LDA predicts that Al substituting for Si in Hf2TiSiO8 [I-4m2] (1 in 4) (remark: doubtful: it includes the strain energy of another functional's geometry) has a substitution energy of 2.8 eV.
PBEsol predicts that Pt incorporated on the Ir sublattice in Al3CoRhIr [#99] (substituted fraction x = 1/4) has a substitution energy of 0.2 eV.
HSE06 gives Lu incorporated on the Sn sublattice in SnNi3 [#194] (substituted fraction x = 1/6) a substitution energy of -0.4 eV.
BEEF-vdW gives Pb incorporated on the Sn sublattice (3-fold site) in tritin tetraoxide (Sn3O4) [#14] (substituted fraction x = 1/12) (remark: doubtful: it includes the strain energy of another functional's geometry) a substitution energy of 0.3 eV.
r2SCAN predicts that Ru substituting for Pt in PtCu3 [Pm-3m] (1 in 8) has a substitution energy of 1.9 eV.
LDA gives Sn substituting for Ga in ScGaN2 [P3m1] (1 in 9) (remark: doubtful: it includes the strain energy of another functional's geometry) a substitution energy of 2.2 eV.
r2SCAN predicts that Au incorporated on the Ir sublattice in PtCoIr [#107] (substituted fraction x = 1/18) (remark: doubtful) has a substitution energy of 0.3 eV.
r²SCAN+rVV10 predicts that Pb incorporated on the In sublattice in Al2GaInP4 [#38] (substituted fraction x = 1/4) has a substitution energy of 2.0 eV.